Calculated properties

crystal  space group  system  theory  remark  result
hexagonal GaN  -  complex of a phosphorus dopant on a nitrogen site and a hydrogen interstitial defect, charge -1, Cs symmetry, local vibrational mode: the highest of 3, mainly a stretch of Ga-H  r²SCAN  -  H→D isotope shift of the defect's harmonic vibrational frequency -516.9 cm-1; harmonic H/D frequency ratio with the defect's H replaced by D 1.400
monoclinic HfO2  P21/c, monoclinic  complex of a carbon dopant on an oxygen site and a tantalum dopant on a hafnium site, charge +3, at a 3-fold site of O, C1 symmetry, local vibrational mode: the only one, mainly a stretch of Ta-C  r²SCAN  its lab check passed, but had no case like this; the structure may be metastable in r2SCAN  ¹²C→¹³C isotope shift of the harmonic frequency for the defect's C atom -31.1 cm-1
4H-SiC  -  complex of an arsenic dopant on a silicon site and a magnesium dopant on a silicon site, 4H polytype, charge +1, Cs symmetry, local vibrational mode: the 2nd highest of 4, mostly of atoms other than the defect's Mg, in a phonon gap  r²SCAN  its lab check passed, but had no case like this  ²⁴Mg → ²⁶Mg isotope shift of the harmonic frequency (defect Mg atom substituted) -1.2 cm-1; harmonic wavenumber shift on replacing ¹²C with ¹³C at a neighboring site 2.09 Å from the defect Mg atom -13.8 cm-1
diamond cubic Si  Fd-3m  N on Si's site next to a vacancy of Si, charge 0, Cs symmetry, local vibrational mode: the 2nd highest of 2  r²SCAN  -  harmonic ¹⁴N → ¹⁵N isotope shift for the defect N atom -17.7 cm-1; harmonic frequency shift on substituting ³⁰Si for ²⁸Si at a neighboring site 1.84 Å from the defect N atom -2.5 cm-1